* Ga vacancy with added 2 H near the interface of Al2O3 on GaN(0001), 3.4 Å from the Al2O3/Ga-face GaN(0001) interface (interface 1), on the GaN side: HSE06 (remark: one site in one model; the defect moves or rebonds away from this site; includes a wider rearrangement of the stack; not checked against measurements) binding energy (positive if bound) relative to 2 separate atoms of interstitial H 5.1 Å into the GaN (Fermi level at mid-gap of GaN) 6.16 eV